At the DFT (r2SCAN) level, monoclinic ZrSiGe (Pm) shows a transverse speed of sound in a polycrystal of 3.853 km/s and an elastic Debye temperature of 488.1 K.

At the DFT (r2SCAN) level, LaInZnTeSe2 (Pm) shows a transverse speed of sound in a polycrystal of 1.592 km/s and an elastic Debye temperature of 164.9 K.

According to EAM (force field), WNi3Pt3Cu5 (Cm) (remark: doubtful: it relaxed to a cell whose proportions differ from the given one's by over 8%) has a transverse speed of sound in a polycrystal of 1.684 km/s and an elastic Debye temperature of 245.3 K.

At the EAM (force field) level, monoclinic CoPt3Cu8Al2 (Pm) shows a transverse speed of sound in a polycrystal of 1.788 km/s and an elastic Debye temperature of 254.6 K.

According to DFT (PBEsol), Fe2CoB2 (P4/mbm) has a transverse speed of sound in a polycrystal of 4.071 km/s and an elastic Debye temperature of 669.2 K.

At the PET-OMAD-S+D3(BJ) (machine-learned potential) level, orthorhombic Al2InSb3 (Cmc21) shows a transverse speed of sound in a polycrystal of 2.159 km/s and an elastic Debye temperature of 232.0 K.

According to SevenNet-0 (machine-learned potential), Lu2SiGeO7 (Cm) has a transverse speed of sound in a polycrystal of 2.981 km/s and an elastic Debye temperature of 420.1 K.

According to DFT (PBEsol), monoclinic CdSiPAs (Cc) has a transverse speed of sound in a polycrystal of 2.803 km/s and an elastic Debye temperature of 331.2 K.

According to PET-OMat-S (machine-learned potential), Fe6Co2PdPtNi6 (Fmm2) has a transverse speed of sound in a polycrystal of 2.793 km/s and an elastic Debye temperature of 404.6 K.

At the MACE-MPA-0 (machine-learned potential) level, tetragonal Hf5TiZr2O2 (I4/mmm) shows a transverse speed of sound in a polycrystal of 2.168 km/s and an elastic Debye temperature of 277.6 K.

At the PET-OMat-S (machine-learned potential) level, orthorhombic Sc4AlAs3Se3 (Pmm2) shows a transverse speed of sound in a polycrystal of 1.492 km/s and an elastic Debye temperature of 163.1 K.

At the SevenNet-0 (machine-learned potential) level, monoclinic Ca4Bi3SbO14 (C2/m) shows a transverse speed of sound in a polycrystal of 3.141 km/s and an elastic Debye temperature of 428.3 K.

According to hybrid DFT (HSE06), rhombohedral Ta3V3RhNi (R3) has a transverse speed of sound in a polycrystal of 2.923 km/s and an elastic Debye temperature of 396.7 K.

At the MACE-MPA-0+D3(BJ) (machine-learned potential) level, monoclinic Mg2Cd2TeS3 (Cm) shows a transverse speed of sound in a polycrystal of 1.804 km/s and an elastic Debye temperature of 204.3 K.

At the Stillinger-Weber (force field) level, ZnHgSe2 (Cm) shows a transverse speed of sound in a polycrystal of 1.796 km/s and an elastic Debye temperature of 204.3 K.

According to PET-OMat-S (machine-learned potential), orthorhombic Ba4Pd8As4Bi3Sb (Amm2) has a transverse speed of sound in a polycrystal of 1.878 km/s and an elastic Debye temperature of 215.4 K.

At the PET-OMAD-S (machine-learned potential) level, monoclinic Cu4AlGa2BS8 (C2) shows a transverse speed of sound in a polycrystal of 3.044 km/s and an elastic Debye temperature of 394.2 K.

At the DFT (r2SCAN) level, monoclinic MgAl2Se2S2 (C2) shows a transverse speed of sound in a polycrystal of 2.718 km/s and an elastic Debye temperature of 315.1 K.

According to DFT (PBEsol), monoclinic Y3LuS4Te2 (C2) (remark: doubtful: it relaxed to a cell whose proportions differ from the given one's by over 8%) has a transverse speed of sound in a polycrystal of 2.255 km/s and an elastic Debye temperature of 244.7 K.

At the DFT (PBEsol) level, monoclinic KNaTl2O2 (Cm) shows a transverse speed of sound in a polycrystal of 1.391 km/s and an elastic Debye temperature of 165.8 K.

At the MACE-MPA-0 (machine-learned potential) level, monoclinic SnGe8C (Cm) shows a transverse speed of sound in a polycrystal of 2.414 km/s and an elastic Debye temperature of 287.0 K.

At the DFT (PBEsol) level, tetragonal K3RbLi4Te4 (I4mm) shows a transverse speed of sound in a polycrystal of 1.868 km/s and an elastic Debye temperature of 199.6 K.

At the PET-OMAD-S+D3(BJ) (machine-learned potential) level, rhombohedral Al5InPAs5 (R3) shows a transverse speed of sound in a polycrystal of 2.902 km/s and an elastic Debye temperature of 341.4 K.

According to MACE-MPA-0 (machine-learned potential), tetragonal Mn3RuIn4Sn4 (P4) has a transverse speed of sound in a polycrystal of 2.049 km/s and an elastic Debye temperature of 247.8 K.